Simulation summary

Formula & Symmetry & System & Theory & Calculated energy band gap [eV] & experimental value \\
\hline
orthorhombic InGaPAs & Pmn2$_1$ & (100) slab, 8.3 Å film & PW91 & 1.23 & - \\
orthorhombic CoNiSi$_2$ & Pmc2$_1$ & - & rev-vdW-DF2 & 0.00 & - \\
antifluorite Li$_2$O & - & (110) slab, 8.2 Å film & PBE+D3(BJ) & 3.66 & bulk Li2O (Fm-3m): band gap 8.0 eV (single crystal) \\
orthorhombic Li$_2$HOI & Pnma & (001) slab, 6.5 Å film & HSE06@PBE & 4.91 & - \\
MnP$_2$SnSe$_4$S$_2$ & - & sheet & LDA & 0.45 & - \\
fcc Cu & - & (111) slab, 12.4 Å film & PBE & 0.00 & bulk Cu (Fm-3m): band gap 0 eV (a metal, no gap) \\
monoclinic In$_2$GaAlP$_4$ & Pm & - & PBE0@PBE & 2.45 & Al0.25Ga0.25In0.5P (alloy, F-43m): band gap 2.25 eV (disordered alloy, at direct-indirect crossover composition) \\
rhombohedral Hf$_2$Zr$_2$C$_3$N & R-3m & (11-20) slab, 6.5 Å film & LDA & 0.00 & - \\